Calculated properties

We ran r²SCAN on an O atom (bonded to 1 In, 1 Ga and 1 Zn; 2.73 Å from the defect) at interstitial H (charge -1; as a hydroxyl; nearest metals Ga at 2.3 Å, Zn at 2.4 Å, In at 2.7 Å, Zn at 2.8 Å and In at 2.9 Å) in amorphous In-Ga-Zn oxide (In:Ga:Zn = 5:1:3) (remark: not checked against measurements; a learned potential made the glass; it may ionize in a larger cell; metals trap two of the electrons, and in HSE06 such forms are almost never as stable as charge +1; includes a lasting rearrangement of the glass; without the cell's charged background, about 0.2 eV higher per unit of positive charge; with the core hole its sign may differ) and found that its initial-state O 1s binding-energy shift (relative to its element's mean in the defect-free film) is -0.17 eV and its initial-state O 1s binding-energy shift (relative to the same atom without the defect) is 0.51 eV. When a Ga atom (neighbours O at 1.87, 1.88, 1.88, 1.93 and 2.11 Å; nearest metal Ga at 3.12 Å; 5.09 Å from the defect) at an O vacancy with one H 3.4 Å away (charge 0; as H on metal; the missing O was bonded to 3 In and 1 Ga; the metals nearest to the vacant site are In at 1.6 Å, Ga at 2.2 Å, In at 2.3 Å, In at 3.3 Å and Ga at 3.6 Å) in amorphous In-Ga oxide (In:Ga = 1:1) is calculated with r²SCAN (remark: a learned potential made the glass; this form is never the stable one in HSE06), the net s spin on the atom (in its PAW sphere) is 0.001 electrons, the net p spin on the atom (in its PAW sphere) is 0.002 electrons and the net d spin on the atom (in its PAW sphere) is 0.001 electrons. We ran r²SCAN on Re-substituted β-Ga2O3 (C2/m, Re on Ga sites, Re/(Re+Ga) = 4.17 at.%, 1.6×10²¹ cm⁻³) (neutral dopant in a periodic supercell, site coordinated by 6 O, undoped r2SCAN lattice parameters, C_s site symmetry, without SOC) (remark: not checked against measurements; dopant states pin the Fermi level, so the carrier count is an estimate) and found that its band velocity relative to the undoped band's (corrected for the array's band folding, conduction band, at the level that 0.5 electrons per dopant would reach) is 0.96, its spectral weight kept by the unfolded band (conduction band, at the level that 0.5 electrons per dopant would reach) is 94 %, its share of the band on Re (conduction band, at the level that 0.5 electrons per dopant would reach) is 3.5 % and its share of the band on the replaced atom before doping (conduction band, at the level that 0.5 electrons per dopant would reach) is 2.2 %. We ran r²SCAN on a Zn atom (with a share of the trapped electrons; neighbours O at 2.03, 2.04 and 2.07 Å; nearest metal In at 2.64 Å; 5.49 Å from the defect) at interstitial H (charge -1; as a hydroxyl; nearest metals Ga at 2.6 Å, Ga at 2.7 Å, In at 2.9 Å, Ga at 3.0 Å and Ga at 3.4 Å) in InGaZnO4 in the amorphous phase (remark: not checked against measurements; a learned potential made the glass; metals trap two of the electrons, and in HSE06 such forms are almost never as stable as charge +1; includes a lasting rearrangement of the glass; without the cell's charged background, about 0.2 eV higher per unit of positive charge; with the core hole its sign may differ) and found that its initial-state Zn 1s binding-energy shift (relative to its element's mean in the defect-free film) is 0.95 eV and its initial-state Zn 1s binding-energy shift (relative to the same atom without the defect) is 0.63 eV. We ran transition-state theory on HSE06-D3(BJ)//r2SCAN+rVV10 on the etch step SF6(g) → F (on 2 Zr) + SF5 (on 1 O and 1 Zr) (SF6 breaking its S-F bond) on uncovered monoclinic ZrO2 (001) (1.07 nm² surface cell) (remark: not checked against measurements; a lower path may exist; the surface is metastable, as it has a lower form) and found that its log10 of the rate of crossing the barrier in s⁻¹ (from the gas at 1 Torr, per free site, 25 °C) is -16.9, its log10 of the rate of crossing the barrier in s⁻¹ (from the gas at 1 Torr, per free site, 250 °C) is -8.1, its log10 of the rate of crossing the barrier in s⁻¹ (from the gas at 1 Torr, per free site, 600 °C) is -3.1, its log10 of the rate constant of crossing the barrier in s⁻¹ (from the adsorbed state, 25 °C) is -11.4, its log10 of the rate constant of crossing the barrier in s⁻¹ (from the adsorbed state, 250 °C) is -0.5 and its log10 of the rate constant of crossing the barrier in s⁻¹ (from the adsorbed state, 600 °C) is 5.3. We ran G0W0@ωB97X-D3(BJ)//ωB97X-D3(BJ) on gaseous Zr(allyl)Cl3 (name: (allyl)trichlorozirconium) (remark: not checked against measurements) and found that its binding energy of occupied level 13 (counted from the highest, with levels of like energy grouped) is 24.1 eV, its binding energy of occupied level 14 (counted from the highest, with levels of like energy grouped) is 24.4 eV, its binding energy of occupied level 15 (counted from the highest, with levels of like energy grouped) is 26.3 eV and its binding energy of occupied level 16 (counted from the highest, with levels of like energy grouped) is 38.1 eV. We ran HSE06 on N on O's site near the interface of amorphous Al2O3 on amorphous InGa3Zn2O8 (5.2 Å into the amorphous Al2O3 from interface 1, at a site bonded to 4 Al) (remark: one site in one model; includes a wider rearrangement of the stack; not converged with the cell's size; this method missed its lab check) and found that its transition level above valence band of amorphous InGa3Zn2O8 (+5/+3) is 1.60 eV, its transition level below conduction band of amorphous InGa3Zn2O8 (+5/+3) is 1.26 eV, its transition level above valence band of amorphous Al2O3 (+5/+3) is 1.25 eV, its transition level below conduction band of amorphous Al2O3 (+5/+3) is 4.19 eV, its transition level above valence band of amorphous InGa3Zn2O8 (+3/+1) is 1.77 eV and its transition level below conduction band of amorphous InGa3Zn2O8 (+3/+1) is 1.09 eV. We ran r2SCAN+rVV10 on α-PbO2-type TiO2 with 2 W for Ti and 1 Ti vacancy in 16 formula units (fully optimized lattice, most stable atomic arrangement found) (remark: this method missed its lab check; these methods wrongly put other TiO2 phases below rutile; the α-PbO2-type cell's phonons weren't tested) and found that its energy relative to the rutile phase is 5.6 meV per formula unit. We ran HSE06 on nitrogen vacancy (V_N) in the vicinity of the Si3N4/Si(111) interface (layer: amorphous Si3N4, distance from interface 2: 3.6 Å, bonded atoms: 3 Si) (remark: one site in one model; one charge is only metastable; includes a wider rearrangement of the stack; the carrier is trapped on other atoms nearby; its rebonding leaves an atom further out short of a bond; not converged with the cell's size; this method missed its lab check) and found that its transition level above valence band of Si (+1/0) is 1.42 eV and its transition level below conduction band of Si (+1/0) is -0.30 eV. When polar Pca2₁ Hf0.5Zr0.5O2 containing Pr on 12.5% of cation sites together with compensating O-site vacancies on 3.12% of O sites (zero external stress, one Hf14Zr14Pr4O62 SQS supercell, one domain, index 1 for the long axis and 3 for the polar axis, pointing along P relative to fluorite) is calculated with HSE06 (remark: not checked against measurements), the elastic constant C44 is 76 GPa, the elastic constant C55 is 55 GPa and the elastic constant C66 is 93 GPa. We ran PBEsol on r2SCAN geometries on a substitutional gallium impurity at the silicon site in titanium monosilicide in Pnma (remark: not checked against measurements) and found that its solution energy (against bulk Ga and bulk Si) is 0.66 eV. We ran LAK on r2SCAN geometries on an O atom (bonded to 5 Zn; to 4 Zn without the defect; 2.65 Å from the defect) at interstitial H (charge -1; as H on metal; nearest metals Zn at 1.7 Å, Zn at 1.8 Å, Zn at 2.4 Å, Zn at 3.0 Å and Zn at 3.3 Å) in amorphous In-Zn oxide (In:Zn = 1:3) (remark: such values missed their lab check; a learned potential made the glass; it may ionize in a larger cell; usually not the lowest form at this charge) and found that its quadrupole coupling C_Q of ¹⁷O is -2.71 MHz. When the removal of one surface atom as Nb(g) on initially bare Nb(110), after adsorbing 3.3 I per nm² (0.92 nm² cell) is calculated with rev-vdW-DF2//r2SCAN+rVV10 (remark: not checked against measurements; an upper bound), the removal energy (at the easiest site found, with any ligands taken from the surface) is 8.47 eV. We ran RPBE on rescaled r2SCAN geometries on bromine at an interstitial site in titanium trialuminide in I4/mmm (Br on the Al site with the host atom pushed off it, p(Br2) = 1 bar, assuming no compound formation) (remark: not checked against measurements) and found that its log10 of the solubility in Br atoms per host atom (100 °C) is -68.1, its log10 of the solubility in Br atoms per host atom (400 °C) is -39.6 and its log10 of the solubility in Br atoms per host atom (800 °C) is -26.3. We ran r²SCAN on oxygen vacancy (V_O) close to the interface between amorphous HfO2 and amorphous Al2O3 (5.0 Å from interface 1 in a-Al2O3, coordinated by 3 Al, E_F at the a-HfO2 VBM, chemical potential referenced to O2 molecules) (remark: one site in one model; includes a wider rearrangement of the stack; not converged with the cell's size; an unsure charge correction; not checked against measurements) and found that its formation energy (charge +1) is 4.56 eV. When a boron–manganese defect pair (B_Ga–Mn_Ga) in alpha-gallium nitride (charge +1, spin 3/2, about C1 symmetry, nucleus: Ga with 4 N at 1.94 to 1.98 Å, 3.12 Å from the atom with the most spin) is calculated with r2SCAN on HSE06 geometries (remark: the isotropic part lacks core polarization; in a test radical the isotropic part was over 25% off the all-electron value), the isotropic ⁶⁹Ga hyperfine coupling a is 29.8 MHz and the axial ⁶⁹Ga hyperfine coupling b (A∥ = a + 2b) is 1.73 MHz. When an O atom (neighbours Ga at 1.82 Å (which has 4 O), Zn at 1.94 Å (4 O), In at 2.08 Å (5 O)) in a-InGaZnO (In:Ga:Zn = 2:3:1) (quenched sample no. 8, free of defects, convolved with a 1 eV broadening function, energies calibrated on the observed peak of ZnO) is calculated with r2SCAN with a full core hole (remark: such values missed their lab check; a learned potential made the glass), the peak energy of the O K-edge absorption (5th of 5 peaks) is 545.2 eV. When gaseous Mn2(C7H12N3)2(C5H5)2 in the saturated vapor over solid Mn2(C7H12N3)2(C5H5)2 (C7H12N3 has SMILES C1CN=C2[N-]CCCN2C1) (crystal of discrete molecules packed in P-1, 1 f.u. in the primitive cell) is calculated with r2SCAN+rVV10//rev-vdW-DF2 (remark: the same calculation in rev-vdW-DF2 missed its lab check on differences between like compounds; melting and decomposition are ignored; the crystal's bond lengths may be wrong, to judge by measurements; a very soft mode may overstate the entropy and pressure), the mole fraction (at the temperature where the vapor pressure is 1 Torr) is 0.63. When the recoil ejection of HfCl from the surface of aminated monoclinic HfO2(001), with 3.8 bridging NH2 and 3.8 bridging OH per nm², then modified (added HCl: 1.9 per nm²) (kick along the outward normal to the group HfCl as a whole with ligands that it shared with its neighbours, which has 6 Hf-O and 1 Cl-Hf bonds to the surface and whose Hf lies 3.18 Å below the highest atom, 1.06 nm² cell at 0 K, one trajectory after a recoil of 25.11 eV, the departing fragment being the kicked atoms with any ligands that hung on them, less any that have broken away) is calculated with r2SCAN molecular dynamics (remark: may be off, as the trajectory didn't conserve energy well), the magnetic moment within the departing fragment's atomic spheres (at 369.41 fs) is 0.00 μB, the magnetic moment within the departing fragment's atomic spheres (at 423.79 fs) is 0.00 μB and the magnetic moment within the departing fragment's atomic spheres (at 479.97 fs) is 0.00 μB. We ran r2SCAN on HSE06 geometries on iridium at an interstitial site in beta-silicon nitride in P63/m (charge -2, spin 1/2, about C3h symmetry, nucleus: N with 3 Si at 1.71 to 1.78 Å, 2.98 Å from the atom with the most spin, mean of 6 alike) (remark: this charge is never the stable one) and found that its quadrupole coupling eQVzz/h of ¹⁴N is -2.12 MHz and its net spin on the atom (in its Voronoi cell) is 0.038 electrons. We ran r2SCAN with HSE06 band edges on a substitutional cobalt impurity at the hafnium site in HZO in Cmmm (remark: such peaks were too low in GaN; this method missed its lab check on levels) and found that its emission peak if radiative (electron capture at charge -1) is 2.41 eV. When an N atom (in C2H6N; bonded to 2 C, and to Si of the surface) of the adsorbed product of the step Ti(NMe2)4 → Ti(NMe2)3* + NMe2* on clean (100) surface of silicon with p(2×2) ordering of buckled dimers (at a coverage of 0.85/nm²) is calculated with PBEsol ΔSCF on r2SCAN+rVV10 geometries (remark: not checked against measurements; the product may have lower forms), the core-level N 1s binding-energy shift (relative to N bonded to 2 C and Ti in gaseous Ti(NMe2)4) is 0.41 eV. When a PKA on the In sublattice of InGaAs2 (ZB with CuAu ordering, 4 As nearest neighbours, 144-atom cell, 0 K, PKA direction ~3° off [001], 50° off the nearest-neighbour bond, straight-line miss distance 2.0 Å at the As atom 1.7 Å ahead, single run at 18.8 eV) is calculated with r2SCAN molecular dynamics, the potential energy over the perfect crystal's (at 838.92 fs) is 10.04 eV and the potential energy over the perfect crystal's (at 1251.42 fs) is 7.32 eV. When the reaction Cu(hfac)(vtms)(g) + 3/2 (CH3)3CNH2(g) → Cu(s) + 1/2 Hhfac(g) + vtms(g) + 3/2 CH3C(CH2)CH3(g) + 3/2 HCN(g) + CO(g) + 3 HF(g) (Hhfac: hexafluoroacetylacetone (enol), hfac: hexafluoroacetylacetonate, vtms: vinyltrimethylsilane, SiC5H12) is calculated with ωB97M-V with measured sublimation enthalpies (remark: this method missed its lab check), the reaction enthalpy at 298 K is 2.76 eV.